We ran hybrid DFT (HSE06) on a neutral Co antisite on the Sc site (Co_Sc) in ScCo₂NiC [P4/mmm, #123] (30-atom cell, from the pure elements) (remark: doubtful: it includes the strain energy of another functional's geometry) and found that its formation energy is -4.47 eV.

We ran DFT (PBEsol) on ScAl₄As₃Se₃ [Pmm2, #25] and found that its formation energy is -0.63 eV/atom.